First-principles data

1. wurtzite GaAs [P63mc]: PBEsol calculated band gap E_g 0.44 eV [measured: GaAs (zincblende, F-43m): band gap = 1.43 eV]
2. BaCuF4 (barium copper fluoride) [P4/mbm, #127]: HSE06 formation energy -2.96 eV atom⁻¹